Mg on Hf's site next to interstitial H in HfO2 (space group Pca21) (charge -1, C1 symmetry, local vibrational mode: the highest of 2, mainly a stretch of O-H) was studied in PBEsol at r2SCAN's lattice, where its harmonic wavenumber ν̃ equals 3451 1/cm. Within r2SCAN+rVV10, the reaction Si-O + H2 → Si-H + H-O of one molecule with one Si-O bond in low-density amorphous SiO2 (at one 1.62 Å bond picked as typical, with the attacked Si bonded to 4 O, and the leaving O to 2 Si at an angle of 129° to the bond) (remark: the glass is a bond-switching model) is found to have a change in zero-point energy on forming the prereaction complex from the gas-phase molecule and the empty glass of 0.05 eV, a zero-point energy (ZPE) contribution to the transition state energy, referenced to the isolated molecule and the empty glass of 0.13 eV and a ZPE correction to the reaction energy (from the gas-phase molecule and pristine glass) of 0.25 eV.